α-GaN, manganese-for-gallium substitution complexed with a nitrogen interstitial, charge -1, spin 2, about Cs symmetry, nucleus: Mn with 5 N at 1.92 to 2.12 Å, part of the defect and with the most spin by DD-PBE0 on HSE06 geometries → net unpaired spin inside the atomic Voronoi polyhedron 3.880 electrons
zircon-type ZrSiO4, fluorine-for-oxygen substitution complexed with a zirconium monovacancy, charge 0, spin 1/2, about C1 symmetry, nucleus: O with 1 Si at 1.61 Å and 2 Zr at 2.14 to 2.28 Å, 2.71 Å from the atom with the most spin by r2SCAN on HSE06 geometries (remark: this charge is never the stable one) → net unpaired spin inside the atomic Voronoi polyhedron 0.031 electrons
polar orthorhombic HfO2 (Pca21), tantalum-for-hafnium substitution, charge -2, spin 1/2, about C1 symmetry, nucleus: Hf with 7 O at 2.07 to 2.21 Å, 3.51 Å from the atom with the most spin by DD-PBE0 on HSE06 geometries (remark: this charge is never the stable one; the electron may be partly the host's own) → net unpaired spin inside the atomic Voronoi polyhedron 0.004 electrons
4H-SiC, interstitial platinum atom, 4H polytype, charge -1, spin 1/2, about C1 symmetry, nucleus: Si with 4 C at 1.79 to 1.90 Å, 2.75 Å from the atom with the most spin by HSE06 → net unpaired spin inside the atomic Voronoi polyhedron 0.044 electrons, local s-channel spin population (PAW-sphere projection) 0.004 electrons, d contribution to the site's PAW-sphere spin magnetisation 0.010 electrons
diamond-cubic Ge, substitutional bismuth dopant complexed with a single vacancy, at the measured lattice, charge -2, spin 1/2, about Cs symmetry, nucleus: Ge with 4 Ge at 2.45 to 2.46 Å, 4.26 Å from the atom with the most spin, mean of 2 alike by r2SCAN on HSE06 geometries (remark: probably depends on the cell's size; sensitive to the k-mesh) → net unpaired spin inside the atomic Voronoi polyhedron 0.018 electrons
rock-salt MgO, nitrogen-for-oxygen substitution complexed with a titanium-for-magnesium substitution, charge 0, spin 1/2, about C4v symmetry, nucleus: Ti with 1 N at 1.89 Å and 5 O at 2.13 to 2.20 Å, part of the defect and with the most spin by DD-PBE0 on HSE06 geometries → net unpaired spin inside the atomic Voronoi polyhedron 0.908 electrons
cassiterite (SnO2), aluminum-for-tin substitution complexed with a tantalum-for-tin substitution, charge +1, spin 1/2, about Cs symmetry, nucleus: Sn with 6 O at 2.07 to 2.08 Å, 4.6 Å from the atom with the most spin by DD-PBE0 on HSE06 geometries → net unpaired spin inside the atomic Voronoi polyhedron -0.001 electrons
N2 O1 Si2 (Cmc21), manganese-for-silicon substitution, charge 0, spin 3/2, about C1 symmetry, nucleus: Si with 1 O at 1.62 Å and 3 N at 1.71 to 1.73 Å, 3.03 Å from the atom with the most spin by r2SCAN on HSE06 geometries → net unpaired spin inside the atomic Voronoi polyhedron 0.010 electrons